Relaxed structures from a DFT study of interstitial O near the interface of amorphous HfO2 on amorphous InGa3Zn2O8

They can include metastable forms and reference structures, such as a clean host or a free molecule. Learned potentials proposed many of the starting structures, and made any amorphous part.

A periodic cell (Ga30Hf40In10O161Zn20, charge -1, net moment 1 μB), relaxed in r2SCAN:
261
Lattice="11 0 0 0 11 0 0 0 25.96" pbc="T T T"
O 6.319 8.376 0.022
Ga 0.899 4.838 0.194
O 0.669 1.321 0.361
Ga 1.836 9.34 0.549
O 4.541 5.736 0.748
O 4.279 10.971 0.656
O 0.563 8.031 0.821
O 3.469 8.44 0.915
Zn 4.788 1.867 0.992
O 10.297 5.816 0.952
In 9.769 2.428 1.093
O 7.722 9.948 1.336
Zn 7.309 0.842 1.712
O 1.852 5.486 1.689
O 7.198 5.841 1.723
Zn 7.099 7.951 1.803
In 9.811 9.797 1.833
O 1.059 10.347 1.932
Ga 1.423 1.269 2.128
O 6.253 2.595 2.129
Zn 5.731 4.549 2.103
Ga 4.511 9.75 2.087
O 3.176 2.003 2.178
Ga 0.525 6.752 2.277
O 9.056 7.76 2.337
O 0.607 3.008 2.384
O 9.375 0.847 2.467
Ga 8.912 5.59 2.541
In 3.484 6.739 2.479
O 8.925 3.702 2.566
Zn 2.644 3.81 2.712
O 5.241 8.053 2.869
O 5.774 0.034 2.952
O 1.721 7.842 3.157
O 4.251 4.863 3.381
O 3.36 10.135 3.479
Zn 7.587 2.815 3.631
O 10.607 5.771 3.566
Zn 4.052 0.974 3.716
Ga 1.518 9.647 3.746
Ga 0.171 4.038 3.897
O 10.326 9.621 3.975
O 1.199 0.727 4.065
O 8.185 6.039 4.292
Ga 6.753 10.624 4.434
In 10.103 0.771 4.51
In 9.082 7.933 4.499
O 1.904 4.233 4.569
Ga 5.461 7.86 4.723
O 7.116 8.863 4.677
O 8.016 0.962 4.897
O 3.448 6.845 4.872
O 10.274 2.922 5.049
O 6.588 3.554 5.046
O 3.667 1.971 5.25
Ga 3.47 5.007 5.177
Ga 7.216 5.166 5.541
O 1.637 9.288 5.604
O 5.878 6.397 5.711
O 5.835 0.224 5.908
In 1.905 1.238 6.046
Zn 5.073 2.877 6.128
Ga 2.743 7.963 6.133
O 4.56 8.641 6.32
O 10.839 0.302 6.53
O 9.754 7.876 6.455
Ga 7.439 1.053 6.742
Zn 0.044 9.282 6.716
Ga 10.469 3.349 6.834
O 4.077 4.481 6.853
Ga 4.739 10.332 7.074
O 10.523 5.114 7.247
O 7.926 5.146 7.259
O 3.058 0.023 7.418
O 1.071 2.606 7.39
Zn 5.63 7.161 7.432
O 6.306 2.292 7.52
O 9.076 2.278 7.544
Ga 9.103 6.589 7.613
O 2.008 7.355 7.7
O 8.346 10.693 7.675
Ga 9.928 0.592 8.175
O 7.395 7.583 8.175
Zn 0.888 5.814 8.291
O 5.851 10.327 8.497
In 7.685 3.568 8.658
O 0.423 9.827 8.654
Ga 4.174 4.621 8.794
Ga 7.453 9.357 8.765
O 4.51 6.588 8.895
Ga 2.227 10.36 8.947
Zn 5.387 1.514 9.082
Zn 1.801 2.562 9.143
O 3.774 2.854 9.249
O 10.201 6.871 9.182
Ga 2.784 7.34 9.463
O 3.462 9.098 9.49
O 5.992 4.559 9.621
O 2.325 5.426 9.616
O 9.875 0.944 9.984
O 7.082 2.007 10.021
Ga 10.71 8.716 10.017
O 8.902 9.234 10.018
O 1.991 0.762 10.07
In 6.251 6.562 10.25
O 8.791 4.169 10.424
O 4.69 0.516 10.515
O 6.359 8.748 10.46
Ga 9.526 5.862 10.645
O 1.328 7.899 10.634
O 0.818 3.19 10.656
Ga 4.793 9.73 10.684
Ga 8.27 0.961 10.938
Zn 0.494 0.498 11.177
O 8.104 6.825 11.167
Ga 1.691 4.69 11.358
In 3.537 1.894 11.492
Zn 7 3.449 11.492
Ga 7.914 8.731 11.61
O 10.973 5.475 11.669
O 3.373 3.969 11.803
O 10.934 9.616 11.84
O 4.971 6.639 11.899
In 10.087 3.209 12.054
O 7.868 10.607 12.108
O 8.195 2.134 12.43
O 4.363 9.354 12.41
Ga 1.027 8.123 12.549
Ga 4.562 5.048 12.645
O 10.708 1.258 12.736
O 5.37 1.366 12.656
O 2.06 6.417 12.903
O 2.442 0.955 12.979
O 6.109 4.121 12.996
Zn 9.692 10.586 13.096
Zn 5.597 8.056 13.188
O 1 3.705 13.293
O 7.5 8.246 13.335
O 10.488 7.458 13.453
Zn 3.304 10.306 13.62
O 9.434 4.519 13.66
Hf 0.194 5.583 13.851
Hf 6.94 1.099 13.995
O 1.959 8.711 14.136
Hf 1.142 1.911 14.195
O 4.288 5.277 14.492
Zn 8.796 7.376 14.479
O 8.602 0.017 14.667
Hf 3.115 6.958 14.719
O 5.158 2.045 14.923
O 4.876 7.998 14.99
O 7.595 2.669 15.13
Hf 5.842 3.998 15.101
O 10.34 2.453 15.225
O 0.437 0.095 15.284
O 6.03 10.658 15.3
O 1.63 5.699 15.354
O 3.148 10.598 15.531
O 2.33 2.497 15.678
Hf 9.076 4.081 15.675
O 7.261 5.309 15.659
O 10.098 5.893 15.675
Hf 9.707 0.797 16.09
O 7.998 8.009 16.12
Hf 1.453 9.547 16.18
Hf 4.574 0.742 16.334
Hf 6.166 8.876 16.379
O 2.625 7.717 16.621
O 10.956 8.114 16.732
O 0.081 3.992 17.102
O 5.426 4.035 17.099
Hf 0.693 6.229 17.058
Hf 1.905 3.107 17.453
O 10.13 10.368 17.524
O 8.456 4.301 17.648
O 5.485 7.295 17.599
O 6.057 1.25 17.685
O 4.85 9.87 17.73
Hf 6.836 5.67 17.762
Hf 9.121 8.504 17.771
O 9.418 1.815 17.872
O 2.166 10.067 17.94
O 3.556 1.876 17.968
O 2.286 5.016 18.034
O 7.458 9.71 17.95
Hf 3.651 8.167 18.404
O 1.007 1.661 18.575
O 8.245 6.863 18.678
Hf 5.358 2.883 18.818
Hf 9.998 3.648 18.833
O 10.76 5.776 18.886
O 1.661 7.59 19.052
Hf 10.166 0.453 19.232
Hf 6.52 0.022 19.285
Hf 2.729 0.454 19.379
O 6.103 4.813 19.448
O 10.13 8.444 19.588
O 3.858 6.552 19.713
O 6.99 2.135 19.852
Hf 1.801 5.695 19.934
O 4.703 0.945 20.04
O 3.368 9.475 20.096
O 0.831 3.878 20.191
O 8.859 4.543 20.238
O 0.819 10.781 20.245
O 8.449 10.839 20.159
O 4.218 3.457 20.428
Hf 9.472 6.5 20.427
O 9.892 2.124 20.451
Hf 0.934 8.78 20.569
O 6.207 9.765 20.962
O 2.404 1.617 21.132
Hf 4.775 5.349 21.146
Hf 7.673 3.289 21.332
O 0.407 6.775 21.299
O 8.088 7.686 21.339
Hf 0.6 2.345 21.496
O 2.683 5.585 21.752
Hf 8.159 9.632 21.829
Hf 4.426 9.043 21.866
Hf 4.258 2.015 21.995
O 6.654 4.906 22.004
O 5.344 7.184 22.04
O 10.307 9.459 21.978
O 2.326 8.427 22.139
O 6.265 2.142 22.527
O 9.147 5.677 22.458
O 4.259 10.96 22.527
O 4.269 3.969 22.902
O 8.738 2.807 22.981
Hf 7.268 6.671 22.953
O 0.494 3.505 23.101
Hf 1.669 6.757 23.085
O 0.457 0.946 23.213
O 7.253 8.701 23.517
O 8.71 10.765 23.517
Hf 10.711 10.164 23.775
Hf 9.67 4.396 23.901
O 3.191 1.708 24.023
O 0.362 8.198 23.979
O 4.311 8.915 24.024
Hf 7.132 2.188 24.423
O 3.136 6.354 24.414
O 0.344 5.785 24.52
O 5.826 5.952 24.482
Hf 1.292 2.182 24.647
Hf 3.941 10.853 24.555
O 6.093 0.299 24.706
O 8.521 6.529 24.732
Hf 4.174 4.471 24.782
O 1.929 10.27 24.939
O 8.054 3.911 25.099
Hf 7.528 9.954 25.165
O 5.444 2.989 25.409
Hf 10.223 7.349 25.402
Hf 4.663 7.445 25.37
O 10.706 3.485 25.525
O 2.357 3.822 25.465
O 9.637 9.405 25.528
Zn 7.221 5.472 25.825
O 8.244 1.255 25.892

A periodic cell (Ga30Hf40In10O161Zn20), relaxed in r2SCAN:
261
Lattice="11 0 0 0 11 0 0 0 25.96" pbc="T T T"
O 6.334 8.347 0.022
Ga 0.902 4.83 0.22
O 0.652 1.321 0.373
Ga 1.845 9.334 0.566
O 4.303 10.988 0.676
O 4.539 5.737 0.757
O 0.617 7.988 0.793
O 3.49 8.457 0.926
Zn 4.778 1.889 1.004
O 10.3 5.815 0.959
In 9.738 2.448 1.103
O 7.698 9.946 1.355
Zn 7.292 0.851 1.746
O 1.863 5.497 1.71
O 7.211 5.872 1.718
Zn 7.107 7.963 1.815
In 9.791 9.829 1.847
O 1.042 10.355 1.931
Ga 1.414 1.308 2.123
Zn 5.727 4.585 2.086
Ga 4.531 9.784 2.11
O 3.173 2.033 2.195
O 6.227 2.631 2.16
Ga 0.531 6.77 2.281
O 9.085 7.781 2.34
O 0.598 3.048 2.379
O 9.347 0.871 2.482
Ga 8.918 5.6 2.548
In 3.49 6.773 2.488
O 8.894 3.718 2.573
Zn 2.673 3.847 2.727
O 5.258 8.094 2.872
O 5.789 0.075 3.016
O 1.719 7.871 3.164
O 4.273 4.911 3.405
O 3.361 10.18 3.482
O 10.61 5.796 3.574
Zn 4.065 1.025 3.732
Zn 7.547 2.872 3.653
Ga 1.515 9.691 3.716
Ga 0.199 4.074 3.901
O 10.305 9.671 3.996
O 1.193 0.79 4.051
O 8.181 6.058 4.297
In 10.105 0.823 4.51
In 9.08 7.958 4.489
Ga 6.776 10.683 4.503
O 1.931 4.266 4.586
Ga 5.487 7.917 4.723
O 7.133 8.914 4.692
O 3.484 6.92 4.866
O 8.044 1.015 4.953
O 10.267 2.972 5.041
O 6.627 3.551 5.156
Ga 3.495 5.071 5.198
O 3.721 1.994 5.298
Ga 7.221 5.202 5.567
O 1.61 9.371 5.559
O 5.899 6.454 5.712
O 5.92 0.27 6.019
In 1.899 1.336 6.017
Ga 2.773 8.097 6.061
Zn 5.06 2.954 6.247
O 4.59 8.733 6.329
O 9.714 7.956 6.457
O 10.836 0.394 6.562
Zn 0.01 9.365 6.646
Ga 7.508 1.174 6.794
Ga 10.43 3.429 6.813
O 4.092 4.583 6.886
Ga 4.736 10.43 7.106
O 10.472 5.211 7.172
O 3.015 0.033 7.341
O 1.07 2.751 7.334
O 7.895 5.232 7.303
Zn 5.603 7.195 7.418
O 6.326 2.345 7.629
O 9.098 2.344 7.611
Ga 9.06 6.672 7.607
O 2.001 7.553 7.633
O 8.332 10.814 7.826
Zn 0.876 5.98 8.083
O 7.353 7.709 8.212
Ga 9.995 0.629 8.27
O 0.336 9.865 8.619
In 7.686 3.644 8.73
O 5.732 10.479 8.651
Ga 7.425 9.476 8.849
Ga 2.155 10.398 8.849
Ga 4.175 4.707 8.916
O 4.504 6.717 8.924
Zn 1.789 2.669 9.049
O 3.809 2.855 9.124
Zn 5.48 1.598 9.222
O 10.143 6.94 9.175
O 2.247 5.524 9.381
Ga 2.804 7.46 9.352
O 6.027 4.705 9.55
O 3.408 9.25 9.583
O 1.885 0.855 9.852
Ga 10.676 8.738 9.976
O 10.031 1.048 10.111
O 8.915 9.406 10.113
O 7.192 2.052 10.162
In 6.334 6.706 10.172
O 8.842 4.179 10.454
O 1.302 7.836 10.509
O 6.414 8.901 10.474
Ga 4.856 9.98 10.605
Ga 9.53 5.883 10.651
O 4.773 0.807 10.786
O 1.317 3.215 10.87
Ga 8.395 0.921 11.002
O 3.68 4.488 11.203
Ga 1.858 5.037 11.223
O 8.166 6.929 11.18
Zn 0.736 0.49 11.319
In 3.416 2.291 11.308
O 10.982 5.354 11.602
Zn 7.367 3.515 11.72
Ga 7.945 8.848 11.679
O 0.071 9.611 11.785
O 5.179 6.809 11.892
In 10.423 3.094 12.108
O 7.715 10.705 12.216
Ga 1.113 8.051 12.394
O 4.635 9.621 12.402
O 2.37 0.751 12.519
O 8.499 2.062 12.507
Ga 4.791 5.149 12.482
O 2.006 6.316 12.735
O 0.067 1.224 13.012
O 6.131 4.025 13.002
Zn 5.667 8.183 13.168
O 3.794 2.738 13.337
O 10.59 7.496 13.447
O 7.58 8.295 13.39
O 1.048 3.678 13.52
O 9.409 4.388 13.53
Zn 3.289 10.285 13.51
Zn 10.465 10.293 13.505
Hf 0.147 5.511 13.783
O 2.244 8.665 13.752
Hf 7.526 0.78 14.092
Hf 2.066 2.026 14.187
O 4.185 5.401 14.232
Zn 8.956 7.571 14.537
Hf 3.067 7.021 14.643
O 8.993 10.639 14.771
O 5.936 1.882 14.944
O 4.86 7.983 14.914
Hf 5.066 3.714 15.004
O 3.245 0.383 15.078
O 8.709 2.11 15.246
O 0.489 10.394 15.158
O 6.273 10.443 15.216
O 1.536 5.82 15.272
Hf 8.651 4.152 15.466
O 6.865 4.944 15.507
O 9.94 5.759 15.534
O 3.15 3.092 15.696
O 0.844 1.849 15.871
Hf 10.127 0.836 16.067
Hf 4.868 0.548 16.247
O 7.97 7.777 16.18
Hf 6.156 8.687 16.318
O 2.57 7.802 16.549
Hf 1.08 9.267 16.616
O 10.709 7.817 16.871
O 10.98 3.897 17.017
Hf 0.472 5.906 16.985
O 5.298 3.892 17.1
Hf 1.902 2.939 17.286
O 4.723 9.766 17.335
O 8.397 4.263 17.516
O 5.409 7.176 17.549
O 10.3 10.262 17.53
Hf 6.684 5.5 17.691
O 6.091 1.163 17.752
O 9.54 1.692 17.86
O 3.535 1.75 17.941
Hf 8.949 8.391 17.906
O 2.11 4.886 17.972
O 7.338 9.615 18.021
O 2.208 10.089 17.964
Hf 3.618 8.129 18.375
O 1.056 1.652 18.715
O 8.112 6.749 18.721
Hf 5.29 2.79 18.83
Hf 9.951 3.565 18.777
O 10.69 5.715 18.891
O 1.639 7.641 19.082
Hf 10.248 0.407 19.27
Hf 6.616 0.052 19.411
Hf 2.764 0.446 19.406
O 6.021 4.742 19.397
O 3.782 6.435 19.612
O 10.034 8.356 19.64
O 7.016 2.114 19.882
Hf 1.744 5.671 19.878
O 3.648 9.435 19.995
O 4.74 0.936 20.069
O 8.769 4.445 20.134
O 0.74 3.898 20.235
O 8.522 10.782 20.183
O 0.875 10.659 20.25
O 4.177 3.407 20.445
Hf 9.396 6.376 20.43
O 9.897 2.063 20.463
Hf 0.809 8.691 20.65
Hf 4.714 5.31 21.108
O 6.275 9.799 21.056
O 2.397 1.579 21.178
O 0.346 6.698 21.323
Hf 7.673 3.266 21.384
O 8.1 7.636 21.381
Hf 0.605 2.362 21.494
O 2.647 5.557 21.706
Hf 4.453 9.031 21.854
Hf 8.188 9.583 21.893
Hf 4.24 2.005 22.037
O 6.593 4.874 21.962
O 5.325 7.158 21.994
O 10.311 9.437 22.027
O 2.34 8.384 22.065
O 9.059 5.512 22.391
O 4.237 10.941 22.538
O 6.25 2.131 22.553
O 4.234 3.965 22.909
Hf 7.232 6.614 22.941
O 8.721 2.764 23.037
O 0.484 3.49 23.125
Hf 1.682 6.72 23.076
O 0.452 0.933 23.237
O 7.271 8.649 23.55
O 8.723 10.734 23.56
Hf 10.736 10.16 23.826
Hf 9.655 4.381 23.936
O 0.392 8.186 23.98
O 4.304 8.895 24.031
O 3.195 1.698 24.052
O 3.149 6.338 24.4
Hf 7.126 2.164 24.452
O 0.352 5.768 24.515
O 5.832 5.936 24.486
Hf 3.944 10.835 24.565
O 6.092 0.269 24.702
Hf 1.286 2.179 24.656
O 8.578 6.443 24.67
Hf 4.168 4.46 24.79
O 1.925 10.268 24.957
O 8.056 3.877 25.156
Hf 7.526 9.937 25.186
O 5.439 2.981 25.419
Hf 10.243 7.334 25.4
Hf 4.667 7.439 25.381
O 10.707 3.482 25.545
O 2.357 3.817 25.487
O 9.65 9.382 25.564
Zn 7.243 5.476 25.826
O 8.223 1.23 25.924

A periodic cell (Ga30Hf40In10O161Zn20), relaxed in r2SCAN:
261
Lattice="11 0 0 0 11 0 0 0 25.96" pbc="T T T"
O 6.318 8.367 0.011
Ga 0.903 4.829 0.189
O 0.665 1.32 0.362
Ga 1.835 9.343 0.547
O 4.299 10.973 0.663
O 4.541 5.732 0.751
O 0.551 8.044 0.831
O 10.302 5.816 0.949
O 3.471 8.443 0.913
Zn 4.786 1.874 0.981
In 9.762 2.427 1.085
O 7.714 9.944 1.329
Zn 7.302 0.834 1.72
O 1.855 5.487 1.686
O 7.2 5.842 1.715
Zn 7.095 7.95 1.792
In 9.808 9.793 1.82
O 1.066 10.353 1.935
Ga 1.425 1.278 2.12
O 6.234 2.606 2.136
Zn 5.717 4.564 2.083
Ga 4.517 9.757 2.095
O 3.178 2.014 2.182
Ga 0.528 6.753 2.273
O 9.048 7.761 2.336
O 0.614 3.016 2.382
O 9.367 0.845 2.462
Ga 8.915 5.593 2.532
In 3.487 6.752 2.462
O 8.926 3.704 2.563
Zn 2.655 3.825 2.72
O 5.243 8.062 2.875
O 5.783 0.041 2.993
O 1.727 7.836 3.166
O 4.252 4.895 3.401
O 3.362 10.141 3.487
Zn 7.564 2.847 3.614
O 10.606 5.777 3.564
Zn 4.06 0.989 3.703
Ga 1.521 9.646 3.733
Ga 0.181 4.049 3.888
O 10.323 9.623 3.975
O 1.187 0.734 4.064
O 8.184 6.043 4.291
In 10.089 0.777 4.492
In 9.07 7.941 4.488
Ga 6.743 10.628 4.487
O 1.913 4.253 4.585
Ga 5.448 7.867 4.734
O 7.104 8.864 4.707
O 8.01 0.972 4.915
O 3.471 6.899 4.906
O 10.289 2.929 5.042
O 6.609 3.556 5.079
Ga 3.47 5.051 5.191
O 3.691 1.939 5.273
Ga 7.218 5.184 5.545
O 1.637 9.323 5.604
O 5.865 6.396 5.72
O 5.88 0.203 6.013
In 1.901 1.221 6.016
Zn 5.061 2.906 6.138
Ga 2.766 8.027 6.154
O 9.752 7.886 6.448
O 4.584 8.684 6.394
O 10.789 0.297 6.535
Ga 7.45 1.143 6.746
Zn 0.026 9.299 6.684
Ga 10.479 3.364 6.814
O 4.046 4.49 6.884
Ga 4.732 10.383 7.157
O 10.521 5.114 7.28
O 7.91 5.214 7.282
O 3.021 0.017 7.418
O 1.067 2.585 7.374
Zn 5.636 7.173 7.433
O 9.075 2.302 7.529
O 6.301 2.357 7.537
Ga 9.089 6.641 7.626
O 2.031 7.418 7.726
O 8.256 10.763 7.767
Ga 9.904 0.608 8.175
O 7.372 7.678 8.177
Zn 0.908 5.869 8.251
In 7.702 3.606 8.645
O 0.408 9.809 8.651
O 5.687 10.514 8.734
Ga 4.183 4.615 8.819
Ga 7.416 9.428 8.842
O 4.532 6.61 8.917
Ga 2.193 10.311 8.915
Zn 1.798 2.546 9.086
Zn 5.432 1.583 9.18
O 10.203 6.888 9.189
O 3.813 2.797 9.287
Ga 2.822 7.359 9.473
O 5.999 4.566 9.631
O 2.353 5.43 9.579
O 3.477 9.141 9.555
O 9.95 0.977 9.98
O 7.161 2.019 10.001
Ga 10.71 8.699 10.014
O 8.918 9.261 10.036
O 2.075 0.707 10.068
In 6.27 6.58 10.241
O 8.841 4.146 10.409
O 6.391 8.774 10.463
Ga 9.546 5.848 10.644
O 1.337 7.868 10.627
Ga 4.841 9.775 10.704
O 1.158 3.1 10.795
Ga 8.338 0.968 10.932
O 4.995 0.67 10.989
O 8.125 6.82 11.149
Zn 0.557 0.432 11.192
In 3.258 2.046 11.448
Ga 1.797 4.815 11.377
Zn 7.082 3.471 11.481
O 10.98 5.337 11.632
Ga 7.957 8.727 11.623
O 3.476 4.082 11.772
O 10.94 9.59 11.84
O 5.052 6.665 11.926
In 10.161 3.186 12.069
O 7.857 10.618 12.089
O 5.26 1.242 12.357
O 8.211 2.119 12.427
O 4.402 9.363 12.413
Ga 1.026 8.088 12.539
O 10.715 1.232 12.705
Ga 4.684 5.068 12.668
O 2.055 6.34 12.84
O 2.413 0.918 12.952
O 6.163 4.052 13.002
Zn 9.698 10.579 13.11
Zn 5.646 8.084 13.212
O 7.555 8.245 13.339
O 1.005 3.642 13.366
O 10.486 7.383 13.385
Zn 3.301 10.288 13.604
O 9.438 4.475 13.651
Hf 6.912 1.055 13.908
Hf 0.201 5.522 13.853
O 1.978 8.654 14.095
Hf 1.131 1.839 14.245
O 4.323 5.253 14.494
Zn 8.826 7.329 14.493
O 8.543 0.004 14.632
Hf 3.131 6.929 14.71
O 5.159 1.977 14.824
O 4.875 7.974 14.98
O 7.595 2.591 15.115
Hf 5.844 3.922 15.106
O 0.366 0.022 15.246
O 10.328 2.393 15.231
O 6.001 10.616 15.238
O 1.636 5.684 15.337
O 3.102 10.599 15.503
O 7.263 5.248 15.642
O 2.348 2.448 15.685
Hf 9.063 4.037 15.666
O 10.095 5.857 15.653
Hf 9.637 0.761 16.086
O 7.995 7.969 16.115
Hf 1.437 9.518 16.181
Hf 4.57 0.719 16.293
Hf 6.163 8.855 16.374
O 2.626 7.7 16.596
O 10.945 8.079 16.716
O 0.083 3.966 17.082
O 5.415 3.986 17.084
Hf 0.69 6.196 17.052
Hf 1.908 3.082 17.456
O 10.118 10.343 17.508
O 8.46 4.277 17.637
O 5.484 7.267 17.581
O 6.044 1.216 17.657
O 4.825 9.842 17.677
Hf 6.837 5.641 17.751
Hf 9.114 8.478 17.767
O 9.404 1.79 17.861
O 7.451 9.695 17.927
O 2.142 10.047 17.928
O 3.552 1.844 17.96
O 2.283 4.997 18.019
Hf 3.651 8.139 18.391
O 0.999 1.642 18.566
O 8.236 6.837 18.672
Hf 5.352 2.849 18.811
Hf 10.002 3.624 18.825
O 10.756 5.752 18.873
O 1.66 7.566 19.034
Hf 10.174 0.432 19.219
Hf 6.53 0.011 19.279
Hf 2.733 0.429 19.371
O 6.103 4.783 19.428
O 10.128 8.419 19.575
O 3.858 6.525 19.696
O 6.994 2.109 19.833
Hf 1.802 5.675 19.928
O 4.709 0.926 20.027
O 3.381 9.454 20.072
O 8.455 10.816 20.142
O 0.838 3.855 20.175
O 8.863 4.519 20.229
O 0.823 10.757 20.236
O 9.898 2.1 20.439
O 4.216 3.438 20.419
Hf 9.469 6.477 20.423
Hf 0.93 8.757 20.557
O 6.209 9.751 20.945
O 2.406 1.595 21.117
Hf 4.776 5.332 21.135
Hf 7.668 3.27 21.321
O 0.408 6.754 21.289
O 8.088 7.671 21.329
Hf 0.603 2.325 21.487
O 2.686 5.572 21.744
Hf 8.158 9.617 21.82
Hf 4.428 9.03 21.855
Hf 4.257 2.001 21.99
O 6.656 4.893 21.989
O 5.34 7.17 22.029
O 10.306 9.438 21.969
O 2.329 8.412 22.119
O 6.265 2.13 22.515
O 9.146 5.666 22.451
O 4.26 10.947 22.521
O 4.271 3.957 22.891
Hf 7.266 6.66 22.945
O 8.738 2.795 22.967
O 0.499 3.489 23.091
Hf 1.673 6.746 23.077
O 0.461 0.934 23.206
O 7.243 8.694 23.502
O 8.711 10.753 23.506
Hf 10.71 10.153 23.763
Hf 9.678 4.381 23.886
O 3.196 1.7 24.015
O 0.377 8.195 23.979
O 4.307 8.906 24.017
Hf 7.134 2.183 24.415
O 3.137 6.343 24.409
O 0.347 5.777 24.513
O 5.824 5.943 24.477
Hf 1.295 2.171 24.642
Hf 3.951 10.846 24.55
O 6.096 0.292 24.695
O 8.522 6.539 24.724
Hf 4.175 4.462 24.767
O 1.939 10.278 24.944
O 8.058 3.91 25.082
Hf 7.526 9.943 25.154
O 5.448 2.985 25.402
Hf 10.228 7.342 25.395
Hf 4.663 7.439 25.361
O 10.708 3.48 25.518
O 2.36 3.811 25.46
O 9.635 9.4 25.519
Zn 7.232 5.471 25.816
O 8.235 1.26 25.896
